Task: estimate the HSE06@PBE result for the (100) surface plane of orthorhombic perovskite strontium zirconate (Pnma) (8.7 Å slab).
Answer: ionization energy 7.02 eV

Experimentally, ZnGeAs2 (I-42d) has a = 5.672, c = 11.153 Å (chalcopyrite, 298 K).
Q: What does PBEsol give for chalcopyrite zinc germanium arsenide?
A: The a-axis length is 5.661 angstrom and the cell parameter along the c axis is 11.20 angstrom.

Q: What does WC give for rock-salt TaC (Fm-3m)?
A: The N(E) within ~0.4 eV of EF is 0.319 states/eV per atom.

Task: estimate the PET-OMAD-S (machine-learned potential) result for the (11-20) surface of α-NiS (P63/mmc) (8.5 Å film).
Answer: surface formation energy 0.53 J/m^2

Task: estimate the MACE-MPA-0 (machine-learned potential) result for Ir3Ru7 (P3m1).
Answer: stiffness matrix element C44 183.6 GPa

Task: estimate the PW91 result for the (0001) surface plane of hcp technetium (P63/mmc) (4.4 Å slab) (remark: doubtful: it includes the strain energy of another functional's geometry).
Answer: surface formation energy 2.22 J/m^2

Task: estimate the PBEsol result for AsMg3P (Cmme) (remark: doubtful).
Answer: average high-frequency dielectric constant 9.134 and static refractive index n(0) averaged over directions 3.022

Q: What does HSE06 give for a two-dimensional crystal of ordered GaTe0.375Se0.125S0.5 (remark: doubtful: it includes the strain energy of another functional's geometry)?
A: The enthalpy of mixing from the two-dimensional end members Ga2SeS and Ga2TeS of the same structure type is 3.390 meV atom⁻¹.

Task: estimate the PET-MAD-S 1.6 (machine-learned potential) result for the (010) surface plane of Ge2IrPt (Pmc21) (6.3 Å slab).
Answer: surface formation energy 1.76 J/m^2

Q: What does PBE give for HfNTi (Pmn21)?
A: The a-axis length is 3.149 angstrom, the b lattice parameter is 5.207 angstrom, the cell parameter along the c axis is 5.114 angstrom, the density is 9.518 g/cm3, the average nearest-neighbor distance is 2.145 angstrom and the minimum atomic pair distance r_min is 2.106 angstrom.

Q: What does rev-vdW-DF2 give for a sheet of GeTiO3 (R-3) (2 layers)?
A: The CBM effective mass is 2.35 m_0.

Q: What does HSE06 give for a two-dimensional crystal of Cd2O6PSb?
A: The calculated band gap Eg is 1.87 eV.

Task: estimate the r2SCAN result for Mn2NiPt (I4/mmm) (remark: not the ground state; doubtful: it includes the strain energy of another functional's geometry).
Answer: E_form -0.49 eV atom⁻¹

Q: What does GLLB-SC give for a two-dimensional crystal of indium monoselenide (R3m) (3 monolayers)?
A: The CBM effective mass is 0.16 m_0.

Task: estimate the LDA result for the (110) surface plane of zinc tin antimonide (I-42d) (8.8 Å slab).
Answer: surface formation energy 0.63 J/m^2

Task: estimate the PBEsol result for a (11-20) film of CdHgTe2 (about 7 Å thick ({110} on the underlying cubic axes)).
Answer: ionization energy 5.15 eV